DFT results

[transition-state theory on rev-vdW-DF2//r2SCAN+rVV10] Cl-passivated Si(001)-(2×1) with +1.5% biaxial in-plane strain, reaction H(g) + Cl* → HCl(g) (abstraction by a radical) at a surface Si atom, 2.44 nm² cell (remark: r2SCAN+rVV10 missed its lab check on barriers): log10 r (r in s⁻¹ per free site), from the gas phase at 1 Torr and 400 °C = 5.4, log10 r (r in s⁻¹ per free site), from the gas phase at 1 Torr and 600 °C = 5.6
[transition-state theory on HSE06-D3(BJ)//r2SCAN+rVV10] a-SiO₂ with 4.1 F atoms/nm², etch step (*O)2SiF2 + FNO(g) → (*O)SiF3 + *ONO (FNO breaking the Si-O back bond), at the Si that starts bonded to F at 1.56, F at 1.58, O at 1.60 and O at 1.61 Å, whose 1.61 Å bond breaks, 1.45 nm² cell (remark: r2SCAN+rVV10 missed its lab check on barriers; a lower path may exist; one patch of a glass that a learned potential made; one site of one small amorphous model; the surface is metastable, as it has a lower form): log₁₀ of the barrier-crossing rate (s⁻¹ per free site) from the gas phase at 25 °C and 1 Torr = -3.6, log₁₀ of the barrier-crossing rate (s⁻¹ per free site) from the gas phase at 250 °C and 1 Torr = -1.6, log₁₀ of the barrier-crossing rate (s⁻¹ per free site) from the gas phase at 600 °C and 1 Torr = -0.3, base-10 logarithm of the first-order rate constant in s⁻¹ for reaction of the adsorbed reactant at 25 °C = 3.1, base-10 logarithm of the first-order rate constant in s⁻¹ for reaction of the adsorbed reactant at 250 °C = 6.4, base-10 logarithm of the first-order rate constant in s⁻¹ for reaction of the adsorbed reactant at 600 °C = 8.2